Calculated properties

orthorhombic palladium silicide (PdSi) in Pnma, isolated [100] nanowire with a diameter of 0.73 nm, made, 16 atoms per unit cell, composition Pd8Si8 by DFT (r2SCAN) (remark: not checked against measurements; partly reconstructed from the ideal cut) → formation energy per atom relative to the parent bulk crystal at 0 K 0.731 eV per atom, excess energy per unit nominal surface area at 0 K 1.45 J m⁻²
gaseous PtBr(CO)2, name: bromodicarbonylplatinum by G0W0@ωB97X-D3(BJ)//ωB97X-D3(BJ) (remark: not checked against measurements) → ionisation energy of occupied level 13, counted from the highest, degenerate levels grouped 17.4 eV, ionisation energy of occupied level 14, counted from the highest, degenerate levels grouped 17.7 eV, ionisation energy of occupied level 15, counted from the highest, degenerate levels grouped 20.2 eV, ionisation energy of occupied level 16, counted from the highest, degenerate levels grouped 20.4 eV, ionisation energy of occupied level 17, counted from the highest, degenerate levels grouped 23.2 eV, ionisation energy of occupied level 18, counted from the highest, degenerate levels grouped 36.2 eV
amorphous In-Ga oxide (In:Ga = 1:2), Ga atom (with a share of the trapped electrons; neighbours O at 1.86, 1.88 and 1.90 Å; nearest metal In at 2.50 Å; 2.56 Å from the defect) at interstitial H (charge -1; as a hydroxyl; nearest metals Ga at 2.3 Å, Ga at 2.4 Å, Ga at 2.6 Å, Ga at 3.0 Å and In at 3.3 Å) by HSE06 ΔSCF on r²SCAN geometries (remark: not checked against measurements; a learned potential made the glass; metals trap two of the electrons, and in HSE06 such forms are almost never as stable as charge +1; without the cell's charged background, about 0.2 eV higher per unit of positive charge) → Ga 2p core-level binding energy shift relative to the Ga average in the defect-free film -0.20 eV
free-standing ZrO2 slab (parent phase: polar orthorhombic Pca21, orientation: (001), cation layers: 6), polar axis c, 1×2 cell, with 2 × (OH⁻ added on the positive face and H⁺ added on the negative face), doped with 1 N for O and 1 F for O per 53 Å² cell, dopants in the outermost cation layer at the polarization's positive face by r²SCAN+rVV10 (remark: not checked against measurements; includes a lasting rearrangement of the host; sensitive to the arrangement of H) → Δ[E_vac(+P face) − E_vac(−P face)] on doping -0.50 eV
tetragonal HfO2 (P42/nmc) with cation sites 6.25% occupied by La and O sites 1.56% vacant for compensation and 3.12% vacant uncompensated, 0 GPa, Hf30La2O61 quasirandom supercell, single configuration by DFT (LDA) (remark: the same calculation in r2SCAN+rVV10 missed its lab check; the tetragonal cell is distorted, and is tetragonal only on average) → total energy relative to the ferroelectric orthorhombic phase (Pca21) 17.4 meV per formula unit
intermediate of HF/H3O⁺-mediated Ge-O bond scission in Ge(SiH3)3-OH, a cluster model of SiGe, in aqueous solution, 3 further explicit waters, etchant at 1 mol/L, its parts already together, associative path; at this point: adduct by ωB97M-V/SMD//B3LYP-D4 → WBI of the Ge–O bond to the leaving group 0.18, IAO net charge q(Ge) of the central atom 0.32 e, IAO charge q(O) of the leaving atom -0.75 e, Wiberg bond index of the newly formed Ge–F bond 0.42
Pd/Ni(100), single adatom at a close-packed step by transition-state theory on RPBE (remark: the same calculation in r2SCAN+rVV10 missed its lab check on barriers; the prefactor is assumed, and may be tenfold off) → kex,down per path (T = 25 °C) 0.0011 s⁻¹, kex,down per path (T = 100 °C) 1.4 s⁻¹, kex,down per path (T = 250 °C) 4600 s⁻¹, kex,down per path (T = 400 °C) 410000 s⁻¹
monoclinic HfO2 in P21/c, La incorporated on the Hf sublattice paired with Sn incorporated on the Hf sublattice, charge 0, spin 1/2, about C1 symmetry, nucleus: Hf with 7 O at 2.00 to 2.34 Å, 2.17 Å from the atom with the most spin by r²SCAN on HSE06 geometries (remark: the isotropic part lacks core polarization) → Hf-177 isotropic HFCC -20.2 MHz, axial part (A∥ − A_iso)/2 of the ¹⁷⁷Hf hyperfine tensor -0.80 MHz
Ge dangling bond backed by Si_2Ge, with added Cl, in the interface region of SiO2 on a strain-relaxed Si0.5Ge0.5(001) substrate, depth in Si0.5Ge0.5 = 1.4 Å, relative to interface 1 by hybrid DFT (HSE06) (remark: one site in one model; the site was built around H, so may be tight; a lower structure may be missing; not checked against measurements) → passivation energy referenced to molecular Cl2 (negative = exothermic, EF at mid-gap of Si0.5Ge0.5) -1.49 eV, reaction energy for defect + HCl → passivated defect + 1/2 H2 (negative if exothermic), Fermi level at midgap of Si0.5Ge0.5 -0.51 eV
missing nitrogen atom with 2 added hydrogen atoms near the Al0.25Ga0.75N(0001)/Al2O3 interface, at a depth of 1.5 Å in Al0.25Ga0.75N, measured from interface 1 between its Ga face (0001) and Al2O3 by HISS (remark: one site in one model; not checked against measurements) → binding energy of 2 H relative to free atoms (positive = bound), in charge state 0 before and after 4.49 eV, binding energy of 2 H relative to free atoms (positive = bound), in charge state -1 before and after 5.14 eV, binding energy of 2 H relative to free atoms (positive = bound), in charge state -2 before and after 4.81 eV, binding energy of 2 H relative to free atoms (positive = bound), in charge state -3 before and after 4.53 eV, binding energy vs. 2 free H atoms (bound if > 0), Fermi energy at the conduction-band minimum of Al0.25Ga0.75N 5.14 eV
the reaction Mo(CH2CHCH2)Cp(CO)2* → Mo(cyclo[CCHCHCHCH])(CH2CHCH2)(CO)2* + H* on Mo(110) precovered with 9.1 CO per nm², 1.75 nm² cell by optB88-vdW//rev-vdW-DF2 (remark: the same calculation in rev-vdW-DF2 missed its lab check on clean surfaces' barriers; the barrier may be far too high, as the path may not begin at the reactant's lowest pose) → forward activation barrier from the adsorbed reactant 2.46 eV, transition-state destabilization relative to the clean surface, both energies referenced to the gas (positive = less stable) 3.51 eV
solid Sr(C17H29)2(thf) (C17H29 has SMILES CC(C)(C)c1cc(C(C)(C)C)[c-](C(C)(C)C)c1), molecular crystal, space group P21/c, 4 formula units per primitive cell, hypothetical packing copied from the Ba analogue by r²SCAN+rVV10//rev-vdW-DF2 (remark: the same calculation in rev-vdW-DF2 missed its lab check on differences between like compounds) → energy of sublimation in the static-lattice approximation 175.0 kJ/mol, Δ_subH at 298 K (approximated by static Δ_subE − 2RT) 170.0 kJ/mol